Computed values

| Formula | Space group | System | Functional | Result | experiment |
|---|---|---|---|---|---|
| R-Nb2O5 | C2/m, no. 12 | - | DD-r2SCANH | calculated minimum direct band gap 5.314 eV | Nb2O5 (orthorhombic, Pbam): band gap = 3.5 eV |
| Mg8SSe7 | P3m1 | -4.5% biaxial strain in the (0001) plane, other dimensions held | revPBE0 | calculated minimum direct band gap 4.781 eV | - |
| RnF3 | P21/c | - | HSE06+D3(BJ) | calculated minimum direct band gap 4.320 eV | - |
| Mn2CaO5 | Pmmn, no. 59 | - | M06-SX | calculated minimum direct band gap 2.189 eV; maximum spin magnetic moment on a single atom 2.976 μB | - |
| monoclinic NbInO4 | - | - | LAK | calculated minimum direct band gap 3.676 eV | - |
| ordered GaSe0.75S0.25 | P6_3mc, no. 186 | -2.4% [1-100] uniaxial strain | HSE06+D3(BJ) | calculated minimum direct band gap 2.209 eV | - |
| C6H14N4O6 | P21/c | +1.5% biaxial strain in the (100) plane | HSE06+D3 | calculated minimum direct band gap 4.774 eV; strain energy per atom 0.175 meV atom⁻¹; average in-plane stress (tensile positive) 0.302 GPa | - |
| fergusonite YNbO4 | C2/c | +1.12% shear strain between [100] and [010] | HSE06 hybrid DFT | calculated minimum direct band gap 5.452 eV; harmonic average of the effective mass of holes over crystal directions 1.702 m0; strain energy per atom 0.293 meV atom⁻¹; shear stress τ 0.634 GPa | unstrained YNbO4 (C2/c): optical gap = 4.4 eV (luminescence excitation spectrum) |